Compound & Symmetry & Case & Functional & Remark & Relaxation energy (charge 0, from the geometry of charge -1) [eV] & Huang Rhys factor (charge 0, from the geometry of charge -1) \\
\hline
alpha-Al2O3 & R-3c & Mg on Al's site, net spin 1 μB at charge 0 and 0 μB at charge -1 & HSE & from an extrapolated curve; such values missed their lab check & 1.20 & 19 \\